crystal; system; theory; remark; result
(2×1)-reconstructed Si(100) surface with one H per dimer atom, of which 0.8 per nm² are then replaced with F; recoil ejection of SiF from the surface, SiF with 3 Si-Si bonds to the surface given 8.685 eV of translational energy straight out along the normal, its Si starting 1.51 Å under the highest atom, single run in a 1.18 nm² cell at 0 K; r2SCAN molecular dynamics; -; "potential energy change at 103.3 fs 6.75 eV; potential energy change at 131.8 fs 6.89 eV"
pristine tungsten (100) surface; one impact of a neutral 15 eV He atom, incident along the normal, on a line that passes 0.19 Å from W 1.5 Å below the top and 0.21 Å from W 4.7 Å below the top, slab at 0 K, depths below the host's highest atom, negative above it; r2SCAN molecular dynamics; one trajectory, not a mean; potential energy change at 79.3 fs 0.76 eV
pristine platinum (111) surface; one impact of a neutral 4 eV Xe atom, impact at 45° to the surface normal on a slab at 0 K, incoming line at perpendicular distances of 1.63 and 1.95 Å from two uppermost Pt atoms, depth positive below the highest host atom and negative above; r2SCAN molecular dynamics; one trajectory, not a mean; "potential energy change at 159.9 fs 1.65 eV; potential energy change at 171.9 fs 1.62 eV; potential energy change at 243.9 fs 1.07 eV; potential energy change at 315.9 fs 0.90 eV; potential energy change at 387.9 fs 0.44 eV; potential energy change at 459.9 fs 0.66 eV"
H-passivated Si0.5Ge0.5(100)-2×1 (one H on every dimer atom) after an uptake of 1.6 HCl/nm²; recoil ejection of SiH2 from the surface, kick along the outward normal to the group SiH2 as a whole, which has 1 Si-Si and 1 Si-Ge bonds to the surface and whose Si lies 1.87 Å below the highest atom, 1.22 nm² cell at 0 K, one trajectory after a recoil of 5.673 eV; r2SCAN molecular dynamics; -; "potential energy change at 8.95 fs 0.86 eV; potential energy change at 19.46 fs 2.47 eV; potential energy change at 33.43 fs 3.87 eV; potential energy change at 52.35 fs 4.66 eV; potential energy change at 85.35 fs 4.91 eV; potential energy change at 131.55 fs 4.97 eV"
aminated monoclinic HfO2(001), with 3.8 bridging NH2 and 3.8 bridging OH per nm²; recoil ejection of OH from the surface, kick along the outward normal to the group OH as a whole, which has 2 O-Hf bonds to the surface and whose O lies 1.69 Å below the highest atom, 1.06 nm² cell at 0 K, one trajectory after a recoil of 8.422 eV; r2SCAN molecular dynamics; -; "potential energy change at 51.53 fs 5.85 eV; potential energy change at 63.35 fs 6.05 eV; potential energy change at 75.2 fs 6.25 eV"
amorphous SiO2 with 1.4 free OH groups per nm²; one impact of a neutral 50 eV Ar atom, incident at 75° from the normal, on a line that passes 1.57 Å from O 0.6 Å below the top and 1.87 Å from O 0.4 Å below the top, slab at 0 K, depths below the host's highest atom, negative above it; r2SCAN molecular dynamics; "one trajectory, not a mean; a learned potential made the glass"; "potential energy change at 0.8 fs -0.01 eV; potential energy change at 5 fs -0.01 eV; potential energy change at 9.2 fs 0.02 eV; potential energy change at 13.4 fs 0.27 eV; potential energy change at 17.6 fs 1.62 eV; potential energy change at 21.9 fs 4.57 eV"